compound & space group & system & theory & remark & result & experiment \\
\hline
CdB4Ge & Pmmm & - & r²SCAN & - & density of states within about 0.2 eV of the Fermi level 0.211 states/eV per atom & - \\
SrMg & Pm$\bar{3}$m & - & PBE & - & density of states within about 0.2 eV of the Fermi level 0.889 states/eV per atom; mean Fermi velocity 4.848 10⁵ m/s & - \\
In & Fm-3m & - & r²SCAN & - & density of states within about 0.2 eV of the Fermi level 0.435 states/eV per atom; mean Fermi velocity 15.12 10⁵ m/s; shear modulus (Hill average) 3.64 GPa; Young's modulus (Hill average) 10.62 GPa; energy relative to the bcc structure -19.03 meV/atom; Poisson's ratio (Hill average) 0.460 & In (A6, I4/mmm): shear modulus 3.68 GPa; In (I4/mmm): Young's modulus 11 GPa (293 K); In (tetragonal, I4/mmm): Poisson's ratio 0.45 \\
Ti2FePt3 & R-3m & - & PBEsol & doubtful & density of states within about 0.2 eV of the Fermi level 1.056 states/eV per atom; spin polarisation near the Fermi level -41.11 %; largest spin moment on one atom 2.497 μB & - \\
Na$_2$ScBiSb & P4/nmm & under biaxial strain of +2.4% in the (001) plane, other dimensions fixed & PBE & - & density of states within about 0.2 eV of the Fermi level 0.840 states/eV per atom & - \\
AgIn & P$\bar{6}$m2 & uniaxially strained by -2% along [11$\bar{2}$0] & LDA & - & density of states within about 0.2 eV of the Fermi level 0.267 states/eV per atom; mean Fermi velocity 11.76 10⁵ m/s; energy relative to the unstrained cell 0.770 meV/atom; uniaxial stress, positive in tension -0.108 GPa & - \\
CoZnTe$_2$ & P$\bar{3}$m1 & uniaxially strained by +1.5% along [11$\bar{2}$0] & rSCAN & - & density of states within about 0.2 eV of the Fermi level 0.718 states/eV per atom; mean Fermi velocity 4.180 10⁵ m/s & - \\
Ti$_3$MoSi$_3$Ge & Pm & under biaxial strain of +3% in the (001) plane, other dimensions fixed & PBE & - & density of states within about 0.2 eV of the Fermi level 0.714 states/eV per atom; energy relative to the unstrained cell 28.62 meV/atom; mean in-plane stress, positive in tension 9.415 GPa & - \\
NbSnS3Se & P3m1 & - & rSCAN & - & density of states within about 0.2 eV of the Fermi level 0.396 states/eV per atom & - \\
Fe$_7$Co & Im$\bar{3}$m & biaxially strained by +2% in the (001) plane & r²SCAN & - & density of states within about 0.2 eV of the Fermi level 0.609 states/eV per atom; spin polarisation near the Fermi level -58.74 %; largest spin moment on one atom 2.750 μB; energy relative to the unstrained cell 4.340 meV/atom; mean in-plane stress, positive in tension 3.619 GPa & - \\
copper (Cu) & Fm$\bar{3}$m & biaxially strained by -3% in the (110) plane & WC & - & density of states within about 0.2 eV of the Fermi level 0.299 states/eV per atom; mean Fermi velocity 10.95 10⁵ m/s & - \\
TaRu & P4/mmm & under 3 GPa pressure & PBEsol & - & density of states within about 0.2 eV of the Fermi level 0.951 states/eV per atom; mean Fermi velocity 5.162 10⁵ m/s & - \\
InGa$_2$Bi$_3$ & P3m1 & biaxially strained by +2.25% in the (10$\bar{1}$0) plane & PBE & - & density of states within about 0.2 eV of the Fermi level 0.151 states/eV per atom; energy relative to the unstrained cell 5.906 meV/atom; mean in-plane stress, positive in tension 1.301 GPa & - \\
Mn$_2$Pt$_2$SnSb & R3m & - & SCAN & - & density of states within about 0.2 eV of the Fermi level 0.417 states/eV per atom; spin polarisation near the Fermi level -6.20 %; largest spin moment on one atom 4.046 μB & - \\
caesium (Cs) & Im$\bar{3}$m & uniaxially strained by -0.8% along [001] & optB88-vdW & - & density of states within about 0.2 eV of the Fermi level 1.308 states/eV per atom; mean Fermi velocity 5.440 10⁵ m/s & - \\
PdPtTe2 & P-3m1 & +2.4% uniaxial strain along [1-100] & PBEsol & - & density of states within about 0.2 eV of the Fermi level 0.504 states/eV per atom; energy relative to the unstrained cell 2.081 meV/atom; uniaxial stress, positive in tension 1.403 GPa & - \\
ErPtBi & F$\bar{4}$3m & - & r²SCAN & - & density of states within about 0.2 eV of the Fermi level 0.895 states/eV per atom; mean Fermi velocity 1.219 10⁵ m/s; spin polarisation near the Fermi level -83.19 %; largest spin moment on one atom 2.828 μB & - \\
SnIn2Se2Te2 & R3m & - & LDA & - & density of states within about 0.2 eV of the Fermi level 0.218 states/eV per atom & - \\
SrPd$_2$PAs & P4mm & - & PBEsol & - & density of states within about 0.2 eV of the Fermi level 0.318 states/eV per atom & - \\
NaCd$_4$As$_3$ & R$\bar{3}$m & - & LDA & - & density of states within about 0.2 eV of the Fermi level 0.043 states/eV per atom & - \\
Pd$_3$Te & Fm$\bar{3}$m & - & PBEsol & - & density of states within about 0.2 eV of the Fermi level 0.430 states/eV per atom; mean Fermi velocity 6.895 10⁵ m/s & - \\
WCoAl & P3$_1$12 & - & PBEsol & - & density of states within about 0.2 eV of the Fermi level 0.722 states/eV per atom & - \\
tetragonal perovskite monostrontium ruthenate & I4/mcm & - & LDA & - & density of states within about 0.2 eV of the Fermi level 0.806 states/eV per atom; spin polarisation near the Fermi level -11.42 %; largest spin moment on one atom 0.593 μB & SrRuO3 (perovskite, Pnma): ordered moment 1.4 μB (for Ru, neutron diffraction) \\
Cu$_2$PbSnS$_5$ & P3m1 & under 0.5 GPa pressure & rSCAN & - & density of states within about 0.2 eV of the Fermi level 0.671 states/eV per atom & - \\
MnFe & Pm$\bar{3}$m & - & PBEsol & - & density of states within about 0.2 eV of the Fermi level 1.137 states/eV per atom; mean Fermi velocity 3.124 10⁵ m/s; spin polarisation near the Fermi level 50.54 %; shear modulus (Hill average) 112.4 GPa; Young's modulus (Hill average) 294.4 GPa; elastic constant C11 336.8 GPa & - \\
RuPBr & P$\bar{6}$m2 & - & r²SCAN & - & density of states within about 0.2 eV of the Fermi level 0.541 states/eV per atom; spin polarisation near the Fermi level -23.52 %; largest spin moment on one atom 3.010 μB & - \\
LaMg4Si3 & P4/mmm & - & PBEsol & - & density of states within about 0.2 eV of the Fermi level 0.313 states/eV per atom & - \\
CoCu & R-3m & - & PBE & - & density of states within about 0.2 eV of the Fermi level 0.920 states/eV per atom; mean Fermi velocity 3.579 10⁵ m/s; spin polarisation near the Fermi level -62.85 %; largest spin moment on one atom 1.582 μB & - \\
CuGaSn$_2$O$_6$ & R3 & - & LDA+U & doubtful & density of states within about 0.2 eV of the Fermi level 0.095 states/eV per atom & - \\
Ta$_2$TiC$_3$ & P$\bar{3}$m1 & biaxially strained by -1.5% in the (11$\bar{2}$0) plane & PBE & doubtful: the average over energy may be far from the value at the Fermi level itself, and can even change the other way & density of states within about 0.2 eV of the Fermi level 0.319 states/eV per atom & - \\
Co$_2$PBr & P$\bar{6}$m2 & biaxially strained by -0.5% in the (0001) plane & PBEsol & doubtful & density of states within about 0.2 eV of the Fermi level 0.490 states/eV per atom & - \\
SiC & P63/mmc & - & PBE+D3(BJ) & - & density of states within about 0.2 eV of the Fermi level 0.116 states/eV per atom & - \\